Simulation summary

- MgZn2Se3 (P3m1), (11-20) slab, 6.1 Å thick: HSE06 hybrid DFT calculated direct band gap 3.203 eV
- wurtzite cadmium oxide (P6_3mc), (11-20) slab, 3.6 Å thick: DFT (PBEsol) electron affinity 4.53 eV
- W2CuAl5 (P4/mmm), neutral missing tungsten atom (v_W) (next to 8 Al and 4 Cu), 32-atom simulation cell: DFT (PBEsol) D(E) averaged from about 0.4 eV below to about 0.4 eV above E_F 0.233 states/eV per atom
- In3Ga2As4Sb (Imm2), (100) surface, 8.5 Å film: PBE+D3(BJ) valence band maximum below the vacuum level 4.70 eV
- CuGaSeTe (Cc), (010) slab, 12.3 Å thick: DFT (PBE) valence band maximum below the vacuum level 4.84 eV
- 4H-Ge (P63/mmc): HSE06 hybrid DFT calculated widest band gap in the vicinity of the Fermi level 0.550 eV, calculated energy of the lowest unoccupied state relative to the highest occupied state 0.550 eV
- ordered WS1.5Se0.5 (Cm), 2D form, 3L: rev-vdW-DF2 cleavage energy 0.39 J/m^2
- CuAuSn, (001) thin film, approximately 13 Å thick, with In on the outermost Sn sites: AM05 (remark: doubtful) D(E) averaged from about 0.2 eV below to about 0.2 eV above E_F 0.414 states/eV per atom
- SnGe4STe4 (R3m): PET-MAD-S 1.6 (machine-learned potential) heat of formation -0.11 eV/atom
- ordered W0.5Mo0.5Si2 (Cmmm), neutral silicon antisite on the molybdenum site (Si_Mo), 36-atom simulation cell: revPBE D(E) averaged from about 0.4 eV below to about 0.4 eV above E_F 0.238 states/eV per atom
- Fe5Ni (Cmmm): EAM (force field) (remark: without LO-TO splitting) highest-frequency Γ mode without LO–TO splitting 312 cm⁻¹
- ordered Cs0.5K0.5F (P4/mmm), neutral missing cesium atom (v_Cs), 32-atom simulation cell: DFT (PBEsol) average outward displacement of the defect's nearest neighbors 0.058 Å, largest displacement of a host atom 0.171 Å
- boron arsenide (P-6m2), 2D form, 2L: r2SCAN meta-GGA (remark: doubtful) valence band maximum below the vacuum level 5.22 eV
- Ta3Ti (Cmmm), (010) slab, 4.7 Å thick: DFT-LDA (remark: doubtful: it includes the strain energy of another functional's geometry) surface energy γ 2.68 J/m^2
- antimony trisulfide (R-3m), 2D form, 3L: HSE06 hybrid DFT calculated direct band gap 0.731 eV [expt.: bulk Sb2S3 (Pnma): smallest direct gap = 1.72 eV (single crystal, direct, optical absorption)]
- CdAl5 (P2/m), (001) surface, 14.4 Å film: DFT-LDA (remark: doubtful: it includes the strain energy of another functional's geometry) surface energy γ 0.95 J/m^2
- ordered Si0.5Ge0.5 (P-6m2), substitutional gallium on the silicon site (Ga_Si) (next to 4 Si), substitution level 1/36: revPBE (remark: doubtful: it includes the strain energy of another functional's geometry) substitution energy E_sub 0.12 eV
- MgZnSn2O6 (R3): DFT (PBE) heat of formation -1.80 eV/atom
- Ti2GeO6 (C2): MACE-MPA-0 (machine-learned potential) heat of formation -2.72 eV/atom
- cobalt, (001) thin film, roughly 14 angstroms thick: LDA (VWN) D(E) averaged from about 0.2 eV below to about 0.2 eV above E_F 1.218 states/eV per atom, spin polarization near E_F -71.88 %, highest spin magnetic moment among all atomic sites 1.794 μB
- hexagonal close-packed osmium, iridium at a substitutional site (Ir_Os), substitution level 1/36: DFT (PBE) cell length a 2.754 Å, c 4.349 Å, average bond length at the dopant site (12 nearest neighbors) 2.732 Å, lattice volume change on a per-atom basis 0.026 %
- TiSiN2O (Cm): DFT (PBEsol) maximum zone-centre phonon frequency ω_max of the modelled cell 1027 cm⁻¹, direction-averaged hole mass m_h (harmonic mean) 1.522 m0
- ordered Sn0.25Ge0.75 (Cc): rSCAN D(E) averaged from about 0.4 eV below to about 0.4 eV above E_F 0.176 states/eV per atom
- VSiC2 (R3m), (11-20) surface, 9.3 Å film: DFT (PBEsol) workfunction 4.52 eV
- ordered Ge0.75Si0.25 (Cm), neutral missing silicon atom (v_Si) (site 3 of 3), 36-atom simulation cell: DFT (PBE) average outward displacement of the defect's nearest neighbors -0.198 Å, largest displacement of a host atom 0.295 Å
- ordered Ni3Ge0.5Si0.5 (P4/mmm): RPBE+SOC (remark: doubtful) D(E) averaged from about 0.4 eV below to about 0.4 eV above E_F 0.533 states/eV per atom
- Ta2VN3 (P-6): r2SCAN+rVV10 (remark: doubtful: it includes the strain energy of another functional's geometry) heat of formation -1.34 eV/atom
- B1 strontium sulfide: HSE06@PBE calculated energy gap 3.48 eV [expt.: band gap = 4.3 eV (rock salt, indirect)]
- rock-salt lead telluride (Fm-3m), (001) slab, 9.7 Å thick: DFT (PBEsol) electron affinity 3.79 eV [expt.: PbTe (cubic, Fm-3m): electron affinity = 4.6 eV (298 K)]
- ordered Sn0.5Si0.5O2 (Pmn2_1), (100) slab, 5.9 Å thick: HSE06@PBE calculated energy gap 3.11 eV
- YNi2Ge2 (I4/mmm): DFT (PBE) cell length a 4.067 Å, c 9.834 Å, crystal density 7.179 g/cm3, nearest-neighbor distance averaged over all atoms 2.515 Å, minimum interatomic distance 2.358 Å [expt.: a = 4.042, c = 9.776 Å (ThCr2Si2 type)]
- Ti2AuCu (P4mm), (110) slab, 9.0 Å thick: PW91 D(E) averaged from about 0.2 eV below to about 0.2 eV above E_F 0.848 states/eV per atom